{"compound": "gaseous Al(NEtMe2)", "system": "name: (ethyldimethylamine)aluminium", "method": "binary-encounter-Bethe (BEB) theory on G0W0 levels//ωB97X-D3(BJ)", "remark": "not checked against measurements", "incident electron energy at maximum ionization cross section [eV]": 60}
{"compound": "gaseous SnF2Br", "system": "name: bromodifluorotin", "method": "binary-encounter-Bethe (BEB) theory on G0W0 levels//ωB97X-D3(BJ)", "remark": "not checked against measurements", "incident electron energy at maximum ionization cross section [eV]": 78}
{"compound": "gaseous PO2F", "system": "name: fluorodioxophosphorus", "method": "binary-encounter-Bethe (BEB) theory on G0W0 levels//ωB97X-D3(BJ)", "remark": "not checked against measurements", "incident electron energy at maximum ionization cross section [eV]": 102}
{"compound": "gaseous MeNO2", "system": "name: nitromethane", "method": "binary-encounter-Bethe (BEB) theory on G0W0 levels//ωB97X-D3(BJ)", "remark": "not checked against measurements", "incident electron energy at maximum ionization cross section [eV]": 92}
{"compound": "gaseous MgH(NiPr2)", "system": "name: (diisopropylamido)hydridomagnesium", "method": "binary-encounter-Bethe (BEB) theory on G0W0 levels//ωB97X-D3(BJ)", "remark": "not checked against measurements", "incident electron energy at maximum ionization cross section [eV]": 69}
{"compound": "gaseous SnF(OH)2", "system": "name: fluorodihydroxotin", "method": "binary-encounter-Bethe (BEB) theory on G0W0 levels//ωB97X-D3(BJ)", "remark": "not checked against measurements", "incident electron energy at maximum ionization cross section [eV]": 88}
{"compound": "gaseous In(OH)", "system": "name: hydroxoindium", "method": "binary-encounter-Bethe (BEB) theory on G0W0 levels//ωB97X-D3(BJ)", "remark": "not checked against measurements", "incident electron energy at maximum ionization cross section [eV]": 82}
{"compound": "gaseous InH2(SiMe3)", "system": "name: dihydrido(trimethylsilyl)indium", "method": "binary-encounter-Bethe (BEB) theory on G0W0 levels//ωB97X-D3(BJ)", "remark": "not checked against measurements", "incident electron energy at maximum ionization cross section [eV]": 68}